| crystal | case | functional | remark | adsorption energy (negative if bound) [eV] |
|---|---|---|---|---|
| InMe2Cl adsorbed on α-cristobalite SiO2(101) with 4.9 single silanols per nm² | molecular adsorption, coverage 0.61 nm⁻² | ωB97M-V//r2SCAN+rVV10 | the same calculation in r2SCAN+rVV10 missed its lab check; counts from the monomer, though the vapour can be largely dimers | -1.21 |